Calculated properties

* NiAl (Pm-3m), step along [010] on the Al-ended (100) surface, unreconstructed, one layer high, from the vicinal (501) surface with terraces 14.3 Å wide, lowest-energy edge termination in PBEsol at midway chemical potentials, whose least coordinated atom is Al with 8 neighbours, with 0.5 fewer Al atoms per period than the crystal and its terraces would have: RPBE on rescaled PBEsol geometries (remark: the same calculation in r2SCAN+rVV10 missed its lab check; not converged with the slab's thickness or the k-mesh; the unreconstructed terrace may be unstable against steps) step formation energy per period (chemical potentials midway between the pure elements' limits) -84 meV, step formation energy per length (chemical potentials midway between the pure elements' limits) -28.7 meV/Å, step formation energy per period (Ni-rich, at pure Ni's chemical potential) -406 meV, step formation energy per period (Al-rich, at pure Al's chemical potential) 238 meV
* Rh (Fm-3m), step along [010] on the (100) surface, unreconstructed, one layer high, from the vicinal (401) surface with terraces 7.5 Å wide: LDA on rescaled PBEsol geometries (remark: the same calculation in r2SCAN+rVV10 missed its lab check) step formation energy per period 496 meV, step formation energy per length 132.2 meV/Å
* Mo (#229), step running along the [1-11] direction on the (110) facet, unreconstructed, one layer high, from the vicinal (6 5 -1) surface with terraces 14.1 Å wide: RPBE on rescaled PBEsol geometries (remark: the same calculation in r2SCAN+rVV10 missed its lab check) step formation energy per period 388 meV, step formation energy per length 141.3 meV/Å
* RuAl (#221), step running along the [1-10] direction on the (110) facet, unreconstructed, one layer high, from the vicinal (4 4 -1) surface with terraces 11.9 Å wide, lowest-energy edge termination in PBEsol at midway chemical potentials, whose least coordinated atom is Al with 7 neighbours, with 0.5 more Al atoms per period than the crystal and its terraces would have: RPBE on rescaled PBEsol geometries (remark: the same calculation in r2SCAN+rVV10 missed its lab check; not converged with the slab's thickness or the k-mesh) step formation energy per period (chemical potentials midway between the pure elements' limits) 172 meV, step formation energy per length (chemical potentials midway between the pure elements' limits) 40.2 meV/Å, step formation energy per period (Ru-rich, at pure Ru's chemical potential) 486 meV, step formation energy per period (Al-rich, at pure Al's chemical potential) -143 meV
* TiN (#225), step running along the [011] direction on the (100) facet, unreconstructed, one layer high, from the vicinal (3 -1 1) surface with terraces 4.5 Å wide, lowest-energy edge termination in PBEsol at midway chemical potentials, whose least coordinated atom is N with 3 neighbours, with 0.5 more N atoms per period than the crystal and its terraces would have: RPBE on rescaled PBEsol geometries (remark: the same calculation in r2SCAN+rVV10 missed its lab check) step formation energy per period (chemical potentials midway between the pure elements' limits) 961 meV, step formation energy per length (chemical potentials midway between the pure elements' limits) 317.5 meV/Å, step formation energy per period (Ti-rich, at pure Ti's chemical potential) 1728 meV, step formation energy per period (N-rich, at pure N's chemical potential) 194 meV
* Ag (#225), step running along the [001] direction on the (110) facet, unreconstructed, one layer high, from the vicinal (650) surface with terraces 15.8 Å wide: DFT (PBEsol) (remark: the same calculation in r2SCAN+rVV10 missed its lab check; not converged with the slab's thickness or the k-mesh) step formation energy per period 106 meV, step formation energy per length 26.2 meV/Å
* Cu (#225), step running along the [1-10] direction on the (110) facet, unreconstructed, one layer high, from the vicinal (3 3 -1) surface with terraces 5.3 Å wide: LDA on rescaled PBEsol geometries (remark: the same calculation in r2SCAN+rVV10 missed its lab check) step formation energy per period 14 meV, step formation energy per length 5.7 meV/Å
* Ta (#229), step running along the [001] direction on the (110) facet, unreconstructed, one layer high, from the vicinal (310) surface with terraces 4.6 Å wide: r2SCAN+rVV10 on rescaled PBEsol geometries (remark: this method missed its lab check) step formation energy per period 503 meV, step formation energy per length 152.4 meV/Å